DFT results

Calculations on an ordered monolayer of the thiol C18H38S (R-SH → RS* + ½ H2, R = octadecyl) on clean W(110) single-crystal surface (packing density 4.72 molecules/nm², 1 per supercell) with rev-vdW-DF2 (remark: this kind of calculation missed its lab check) yield a monolayer thickness (from the uncoated surface's top atom to the molecules', not counting H) of 21.0 Å.
Calculations on an ordered monolayer of the amine C6H7N (R-NH2 → RNH2*, R = phenyl) on clean RuAl(110) (packing density 3.19 molecules/nm², 2 per supercell) with rev-vdW-DF2 (remark: this kind of calculation missed its lab check; r2SCAN+rVV10's magnetism here may be an artefact; a ring has leant over, and binds through its carbons) yield a monolayer thickness (from the uncoated surface's top atom to the molecules', not counting H) of 3.9 Å.
Calculations on an ordered monolayer of the silanetriol C6H8O3Si (O-H* + R-Si(OH)3 → O-Si(OH)2R* + H2O, R = phenyl) on hexagonal 4H-SiC(0001) with one OH per top-layer Si (packing density 4.88 molecules/nm², 2 per supercell) with rev-vdW-DF2 (remark: this kind of calculation missed its lab check; on the hexagonally stacked one of this polytype's two terraces; the silanes aren't cross-linked) yield a monolayer thickness (from the uncoated surface's top atom to the molecules', not counting H) of 6.1 Å.
With rev-vdW-DF2, we obtain for an ordered monolayer of the phosphonic acid C11H23O3P (R-PO(OH)2 → RPO3H* + ½ H2, R = undec-10-enyl) on clean Rh(111) single-crystal surface (packing density 4.6 molecules/nm², 2 per supercell) (remark: this kind of calculation missed its lab check) a monolayer thickness (from the uncoated surface's top atom to the molecules', not counting H) of 15.1 Å.
Calculations on an ordered monolayer of the alkyne C8H6 (R-C≡CH → RCC* + ½ H2, R = phenyl) on clean Ni(111) single-crystal surface (packing density 3.85 molecules/nm², 2 per supercell) with rev-vdW-DF2 (remark: this kind of calculation missed its lab check) yield a monolayer thickness (from the uncoated surface's top atom to the molecules', not counting H) of 5.5 Å.
Calculations on an ordered monolayer of the phosphonic acid C10H6F17O3P (R-PO(OH)2 → RPO3H* + ½ H2, R = 1H,1H,2H,2H-perfluorodecyl) on clean Pt(111) single-crystal surface (packing density 2.5 molecules/nm², 1 per supercell) with rev-vdW-DF2 (remark: this kind of calculation missed its lab check) yield a monolayer thickness (from the uncoated surface's top atom to the molecules', not counting H) of 11.8 Å.
Calculations on an ordered monolayer of the thiol C6H5F9S (R-SH → RS* + H*, R = 1H,1H,2H,2H-perfluorohexyl, H* on a surface anion) on clean rutile TiO2 (110) surface (packing density 3.49 molecules/nm², 2 per supercell) with rev-vdW-DF2 (remark: this kind of calculation missed its lab check; sensitive to the slab's thickness; protons moved, so the layer isn't quite the equation's product) yield a monolayer thickness (from the uncoated surface's top atom to the molecules', not counting H) of 8.7 Å.
Calculations on an ordered monolayer of the phosphonic acid C12H27O3P (R-PO(OH)2 → RPO3* + H2, R = dodecyl) on bare Ir(111) (4.49 molecules per nm², 2 per cell) with rev-vdW-DF2 (remark: this kind of calculation missed its lab check) yield a monolayer thickness (from the uncoated surface's top atom to the molecules', not counting H) of 14.8 Å.
Calculations on an ordered monolayer of the sulfonic acid C10H5F17O3S (R-SO3H → RSO3* + ½ H2, R = 1H,1H,2H,2H-perfluorodecyl) on clean Ta(110) single-crystal surface (packing density 3.26 molecules/nm², 1 per supercell) with rev-vdW-DF2 (remark: this kind of calculation missed its lab check) yield a monolayer thickness (from the uncoated surface's top atom to the molecules', not counting H) of 14.9 Å.
With rev-vdW-DF2, we obtain for an ordered monolayer of the phosphonic acid C8H19O3P (R-PO(OH)2 → RPO3H* + H*, R = octyl, H* on a surface anion) on bare rutile GeO2(110) (2.8 molecules per nm², 1 per cell) (remark: this kind of calculation missed its lab check; sensitive to the slab's thickness) a monolayer thickness (from the uncoated surface's top atom to the molecules', not counting H) of 6.9 Å.